[rev-vdW-DF2 on r²SCAN+rVV10 geometries] P-doped silica glass (PSG, atomic P/Si = 1/8, Si₃₂P₄O₇₄ supercell), reaction Si-O + H2 → Si-H + H-O of one molecule with one Si-O bond, at a typical Si–O–Si linkage of 130°, breaking bond 1.63 Å, target Si bonded to 4 O, leaving O to 2 Si (remark: not checked against measurements; the glass is a bond-switching model): energy of the molecule beside the bond before it reacts (relative to the free gas and the empty glass) = -0.13 eV